r2SCAN+rVV10 gives Pu2ScK3S6 in C2/m, No. 12 a S 3p electron count per atom (filled states) of 4.8 and a S 3p-band center vs. VBM (occupied states) of -2.85 eV. r2SCAN+rVV10 gives HgN3 in P21/c, No. 14 a Hg 5d electron count per atom (filled states) of 9.9, a Hg 5d-band center vs. VBM (occupied states) of -5.67 eV, a N 2p electron count per atom (filled states) of 3.2 and a N 2p-band center vs. VBM (occupied states) of -4.76 eV. r²SCAN gives SnAu2As in R-3m, No. 166 an As 4s electron count per atom (filled states) of 1.9, an occupied As 4s band centre relative to EF of -10.89 eV, an As 4p electron count per atom (filled states) of 3.6 and an occupied As 4p band centre relative to EF of -3.53 eV. r2SCAN+rVV10 gives KPbYBr6 in P-31c a Br 4p electron count per atom (filled states) of 5.5 and a Br 4p-band center vs. VBM (occupied states) of -1.41 eV. r2SCAN+rVV10 gives Na2ScPuTe4 in P2/m a Sc 3d electron count per atom (filled states) of 1.6, a Sc 3d-band center vs. VBM (occupied states) of -2.31 eV, a Pu 6d electron count per atom (filled states) of 2.2, a Pu 5f electron count per atom (filled states) of 5.4, a Pu 5f-band center vs. VBM (occupied states) of -0.82 eV and a Te 5s electron count per atom (filled states) of 1.7. r²SCAN predicts that VCuS2 in P63/mmc, No. 194 has a Cu 3d electron count per atom (filled states) of 9.7, a Cu 3d-band center vs. VBM (occupied states) of -2.62 eV, a V 3d electron count per atom (filled states) of 3.9, a V 3d-band center vs. VBM (occupied states) of -2.29 eV, a S 3p electron count per atom (filled states) of 4.6 and a S 3p-band center vs. VBM (occupied states) of -4.29 eV. r²SCAN gives Sn2In6Co in P-62m, No. 189 a Co 3d electron count per atom (filled states) of 8.0, an occupied Co 3d band centre relative to EF of -1.42 eV, an In 5s electron count per atom (filled states) of 1.2, an occupied In 5s band centre relative to EF of -5.08 eV, an In 5p electron count per atom (filled states) of 1.8 and an occupied In 5p band centre relative to EF of -3.84 eV. r²SCAN gives Sc3LaSe6 in P21/m, No. 11 a La 5d electron count per atom (filled states) of 1.8, a La 4f electron count per atom (filled states) of 0.2, a La 4f-band center vs. VBM (occupied states) of -1.87 eV, a Sc 3d electron count per atom (filled states) of 1.6, a Se 4p electron count per atom (filled states) of 4.7 and a Se 4p-band center vs. VBM (occupied states) of -2.62 eV. r²SCAN predicts that Na3PS4 in I-43m, No. 217 has a P 3p electron count per atom (filled states) of 2.8, a S 3p electron count per atom (filled states) of 4.8 and a S 3p-band center vs. VBM (occupied states) of -2.07 eV. r²SCAN gives NiSbAs in Pmn21, No. 31 a Ni 3d electron count per atom (filled states) of 8.8, an occupied Ni 3d band centre relative to EF of -2.67 eV, a Sb 5s electron count per atom (filled states) of 1.7, an occupied Sb 5s band centre relative to EF of -9.55 eV, a Sb 5p electron count per atom (filled states) of 3.2 and an occupied Sb 5p band centre relative to EF of -3.65 eV. r2SCAN+U predicts that MnFeP2O8 in Pmn21, No. 31 has an O 2p electron count per atom (filled states) of 5.0 and an O 2p-band center vs. VBM (occupied states) of -3.45 eV. r2SCAN+rVV10 gives C5H8N4O2 in Pca21, No. 29 a C 2p electron count per atom (filled states) of 2.6, a C 2p-band center vs. VBM (occupied states) of -4.36 eV, a H 1s electron count per atom (filled states) of 0.7, a H 1s-band center vs. VBM (occupied states) of -4.50 eV, an O 2p electron count per atom (filled states) of 4.5 and an O 2p-band center vs. VBM (occupied states) of -2.95 eV. r²SCAN predicts that PtPd2La in P4/mmm, No. 123 has a La 5d electron count per atom (filled states) of 2.2, an occupied La 5d band centre relative to EF of -3.10 eV, a La 4f electron count per atom (filled states) of 0.3, an occupied La 4f band centre relative to EF of -2.37 eV, a Pd 4d electron count per atom (filled states) of 9.3 and an occupied Pd 4d band centre relative to EF of -2.57 eV. r²SCAN gives AgPt2PdB in P4/mmm, No. 123 a Pd 4d electron count per atom (filled states) of 9.3, an occupied Pd 4d band centre relative to EF of -2.85 eV, a Pt 5d electron count per atom (filled states) of 9.0, an occupied Pt 5d band centre relative to EF of -3.29 eV, an Ag 4d electron count per atom (filled states) of 9.9 and an occupied Ag 4d band centre relative to EF of -3.74 eV. r2SCAN+U predicts that CaCrF5 in P21/c has a Cr 3d electron count per atom (filled states) of 3.8, a Cr 3d-band center vs. VBM (occupied states) of -2.21 eV, a F 2p electron count per atom (filled states) of 5.7 and a F 2p-band center vs. VBM (occupied states) of -3.69 eV. r2SCAN+rVV10 predicts that C8H10N2O3 in Cc, No. 9 has a C 2p electron count per atom (filled states) of 2.6, a C 2p-band center vs. VBM (occupied states) of -5.44 eV, a H 1s electron count per atom (filled states) of 0.7, a H 1s-band center vs. VBM (occupied states) of -6.24 eV, an O 2p electron count per atom (filled states) of 4.3 and an O 2p-band center vs. VBM (occupied states) of -4.83 eV. r2SCAN+U predicts that RbNiC2O6 in C2/c, No. 15 has a Rb 4p electron count per atom (filled states) of 6.0, an occupied Rb 4p band centre relative to EF of -8.76 eV, a Ni 3d electron count per atom (filled states) of 8.1, an occupied Ni 3d band centre relative to EF of -2.93 eV, a C 2p electron count per atom (filled states) of 1.4 and an occupied C 2p band centre relative to EF of -6.17 eV. r²SCAN gives Pt2SrSb2 in P4/nmm, No. 129 a Pt 5d electron count per atom (filled states) of 9.2, an occupied Pt 5d band centre relative to EF of -3.54 eV, a Sb 5s electron count per atom (filled states) of 1.7, an occupied Sb 5s band centre relative to EF of -9.93 eV, a Sb 5p electron count per atom (filled states) of 3.6 and an occupied Sb 5p band centre relative to EF of -3.90 eV. r²SCAN gives InAgAu2 in I4/mmm, No. 139 an Au 5d electron count per atom (filled states) of 9.7, an occupied Au 5d band centre relative to EF of -4.77 eV, an Ag 4d electron count per atom (filled states) of 9.8, an occupied Ag 4d band centre relative to EF of -4.89 eV, an In 5s electron count per atom (filled states) of 1.4 and an occupied In 5s band centre relative to EF of -6.21 eV. r2SCAN+rVV10 predicts that Cd2SbBr in I-42d, No. 122 has a Br 4p electron count per atom (filled states) of 5.7 and a Br 4p-band center vs. VBM (occupied states) of -3.53 eV. r²SCAN gives Co5MoTi6 in Immm, No. 71 a Ti 3d electron count per atom (filled states) of 2.9, an occupied Ti 3d band centre relative to EF of -2.19 eV, a Mo 4d electron count per atom (filled states) of 5.7, an occupied Mo 4d band centre relative to EF of -1.99 eV, a Co 3d electron count per atom (filled states) of 7.8 and an occupied Co 3d band centre relative to EF of -2.48 eV. r2SCAN+rVV10 predicts that C4H10ClN in Pnma, No. 62 has a Cl 3p electron count per atom (filled states) of 5.7 and a Cl 3p-band center vs. VBM (occupied states) of -0.25 eV. r²SCAN predicts that AuCuO2 in R-3m, No. 166 has a Cu 3d electron count per atom (filled states) of 9.0, an occupied Cu 3d band centre relative to EF of -3.77 eV, an Au 5d electron count per atom (filled states) of 9.3, an occupied Au 5d band centre relative to EF of -3.81 eV, an O 2p electron count per atom (filled states) of 5.0 and an occupied O 2p band centre relative to EF of -4.44 eV. r2SCAN+rVV10 predicts that C10H6Br2O2 in P21/c, No. 14 has a Br 4p electron count per atom (filled states) of 5.0 and a Br 4p-band center vs. VBM (occupied states) of -1.97 eV.